According to optB88-vdW, arsenic-site tin (SnAs) in Sc<sub>5</sub>As<sub>4</sub>S (space group I4/m, tetragonal) (1/16 substitution) (remark: doubtful: it includes the strain energy of another functional's geometry) has a substitution energy of 2.40 eV.